Task: estimate the DFT-r2SCAN result for beta-AlLiH4.
Answer: Raman shift of the strongest line from 1500 to 3000 cm⁻¹ 1777 cm⁻¹, Raman scattering efficiency of the strongest peak in the 1500–3000 cm⁻¹ range 1540.7 10⁻⁹ per cm and steradian, total Raman efficiency S_tot in the 1500–3000 cm⁻¹ window without LO lines 1881.7 10⁻⁹ per cm and steradian and fraction of the full spectrum's integrated Raman intensity due to the strongest line from 1500 to 3000 cm⁻¹ 62 %

Q: What does DFT-r2SCAN give for NaGaH4 in I41/a?
A: The Raman shift of the strongest line from 1500 to 3000 cm⁻¹ is 1852 cm⁻¹, the Raman scattering efficiency of the strongest peak in the 1500–3000 cm⁻¹ range is 746.5 10⁻⁹ per cm and steradian, the total Raman efficiency S_tot in the 1500–3000 cm⁻¹ window without LO lines is 1073.1 10⁻⁹ per cm and steradian and the fraction of the full spectrum's integrated Raman intensity due to the strongest line from 1500 to 3000 cm⁻¹ is 48 %.